Calculated properties

| Crystal | Symmetry | Case | Method | Remark | Result |
|---|---|---|---|---|---|
| MnFe3 | P2/m | - | PW91 | - | electronic DOS in a window of about ±0.2 eV centered on the Fermi energy 0.977 states/eV per atom; mean magnitude of the group velocity on the Fermi surface 2.695 10⁵ m/s; near-E_F spin polarization 46.19 %; maximum spin magnetic moment on a single atom 2.206 μ_B |
| Cu6SnSb | Pmm2 | +1.5% uniaxial deformation along [001] | r²SCAN | - | electronic DOS in a window of about ±0.2 eV centered on the Fermi energy 0.210 states/eV per atom |
| MoNbCN | Pmm2 | - | SCAN | - | electronic DOS in a window of about ±0.2 eV centered on the Fermi energy 0.135 states/eV per atom |
| AuScZn2 | Fm-3m | on the lattice of AuAgZn2 | PBE+SOC | - | electronic DOS in a window of about ±0.2 eV centered on the Fermi energy 0.293 states/eV per atom; mean magnitude of the group velocity on the Fermi surface 6.286 10⁵ m/s |
| YGaN2 | P4/mmm | external pressure of 3 GPa | WC | doubtful | electronic DOS in a window of about ±0.2 eV centered on the Fermi energy 0.141 states/eV per atom |
| AgCu2Al | R-3m | external pressure of 16 GPa | optB88-vdW | - | electronic DOS in a window of about ±0.2 eV centered on the Fermi energy 0.254 states/eV per atom |
| CdLiBi | P4/nmm | - | rev-vdW-DF2 | - | electronic DOS in a window of about ±0.2 eV centered on the Fermi energy 0.386 states/eV per atom |
| ZrPdTe4 | P-3m1 | - | LDA | - | electronic DOS in a window of about ±0.2 eV centered on the Fermi energy 0.344 states/eV per atom |